cubic YPtSb (F-43m, #216) by LDA → modulus of rigidity (Hill average) 55.48 GPa, Hill Young's modulus EH 143.8 GPa, elastic constant C11 189.1 GPa, elastic constant C12 81.38 GPa, elastic constant C44 56.60 GPa
WMoS4, two-dimensional structure, biaxially strained in plane by +0.5% by SevenNet-l3i5 (machine-learned potential) → E_strain 0.752 meV/atom, mean normal membrane stress (tension positive) 0.812 N/m
trigonal In3AlP3As (P3m1, #156) by PET-MAD-S 1.6 (machine-learned potential) → heat of formation -0.43 eV per atom
tetragonal HfGeO4 (P-4m2, #115) by PBEsol → effective mass of electrons 0.24 mₑ